First-principles data

We ran DFT (LDA) on tetragonal Co2WAl (space group No. 123) and found that its density of states within about 0.2 eV of the Fermi level is 0.458 states/eV per atom, its mean Fermi velocity is 3.913 10⁵ m/s, its shear modulus (Hill average) is 149.7 GPa, its Young's modulus (Hill average) is 377.8 GPa, its elastic constant C11 is 485.8 GPa and its elastic constant C12 is 135.6 GPa.

We ran DFT-PBEsol on Na2BiH (space group I4mm) and found that its volume is 27.0 Å³/atom.

We ran PET-OMat-S (machine-learned potential) on tetragonal Sc3RuAg2 (space group No. 123) (under uniaxial strain of +2% in the [001] direction) and found that its volume is 19.2 Å³/atom.

When tetragonal ordered InAs0.25P0.25Sb0.5 (space group No. 82) is calculated with DFT-HSE06, the calculated smallest direct gap is 0.487 eV.

We ran DFT-r2SCAN on triclinic CaAuF5 (space group No. 2) (biaxial ε_∥ = +0.5%, (001) plane) and found that its energy relative to the unstrained cell is 0.156 meV/atom and its mean in-plane stress, positive in tension is 0.298 GPa.

We ran mTASK on SrMg2TeO6 (space group R-3) (at 2.5 GPa) and found that its calculated smallest direct gap is 5.705 eV.

We ran DFT-r2SCAN on hexagonal CaIrP (space group No. 187) and found that its density is 7.393 g/cm³, its mean distance to the nearest neighbour is 2.571 Å, its lattice constant a is 3.940 Å, its lattice constant c is 4.397 Å and its mean distance from the Ir site to its 3 nearest neighbours is 2.275 Å.

When cubic V2Pd (space group No. 227) is calculated with DFT-HSE06, the calculated band gap is 0.00 eV.